monoclinic ZrCrNb2C4 (C2/m, monoclinic) was studied in r²SCAN (remark: doubtful: it includes the strain energy of another functional's geometry), where its formation energy equals -0.5 eV per atom.
Within PET-OMat-S (machine-learned potential), Au2GeSe3 (Imm2) is found to have a formation energy of -0.1 eV per atom.